Computed values

Task: estimate the r2SCAN+rVV10 result for K3Br2Cl (P-3m1).
Answer: m_h (∥ ab) 2.6 m_e and hole effective mass along the c axis 28 m_e

Task: estimate the DFT (r2SCAN) result for K2Ti2Sn2O7 (P-3m1).
Answer: m_h (∥ ab) 0.72 m_e and hole effective mass along the c axis 1.0 m_e

Q: What does r2SCAN+rVV10 give for Cs3NaAg2Bi2 (Pm)?
A: The hole effective mass m_h* at 14° from the (001) normal is 3.1 m_e, the b-axis hole effective mass is 3.4 m_e and the m* of holes at 14° from the a-axis is 6.1 m_e.

Task: estimate the DFT (r2SCAN) result for Li4Ge9O20 (C2).
Answer: b-axis hole effective mass 4.0 m_e, m* of holes at 4° from the a-axis 14 m_e and hole effective mass m_h* at 4° from the (001) normal 24 m_e

Q: What does r2SCAN+rVV10 give for ZnMnTe2 (P-4m2)?
A: The m_h (∥ ab) is 1.2 m_e and the hole effective mass along the c axis is 1.2 m_e.

Task: estimate the r2SCAN+rVV10 result for Rb3Tl3AgCl8 (C2/m).
Answer: hole effective mass along the c axis 2.2 m_e, hole effective mass perpendicular to the bc plane 8.5 m_e and b-axis hole effective mass 8.7 m_e

Q: What does r2SCAN+rVV10 give for SrTeSe2 (Pm)?
A: The m_h* (17° from a*) is 0.85 m_e, the b-axis hole effective mass is 1.7 m_e and the hole eff. mass (17° from c) is 4.5 m_e.

Q: What does r2SCAN+U give for Li3BiMnO6 (C2)?
A: The m*_h (4° off [101]) is 2.5 m_e, the m*_h (4° off [10−1]) is 16 m_e and the b-axis hole effective mass is 26 m_e.

Task: estimate the DFT (r2SCAN) result for ZrNF (zirconium nitride fluoride) (R-3m).
Answer: m_h (∥ ab) 0.87 m_e

Task: estimate the r2SCAN+rVV10 result for AgGa(IO3)4 (P-1).
Answer: hole eff. mass (6° from c) 3.4 m_e and m* of holes at 11° from the a-axis 32 m_e

Q: What does DFT (r2SCAN) give for K2SrVB5O12 (P21)?
A: The b-axis hole effective mass is 22 m_e and the m*_h (∥ [101]) is 22 m_e.

Task: estimate the DFT (r2SCAN) result for BaY2F8 (C2/m).
Answer: m*_h (2° off [10−1]) 12 m_e, b-axis hole effective mass 12 m_e and hole effective mass m_h* at 26° from the (001) normal 24 m_e

Task: estimate the r2SCAN+rVV10 result for Rb2KNa3Br6 (C2/m).
Answer: m*_h (16° off [10−1]) 3.2 m_e, b-axis hole effective mass 3.5 m_e and m*_h (26° off [101]) 3.6 m_e

Task: estimate the DFT (r2SCAN) result for Y11Ta5O28 (Pm).
Answer: b-axis hole effective mass 1.1 m_e, hole mass along the a-axis 7.1 m_e and hole effective mass along the c axis 39 m_e

Q: What does DFT (r2SCAN) give for Mg2PSe (R3m)?
A: The m_h (∥ ab) is 0.72 m_e.

Q: What does DFT (r2SCAN) give for KTeOF3 (P2_1)?
A: The m*_h (10° off [101]) is 20 m_e and the b-axis hole effective mass is 34 m_e.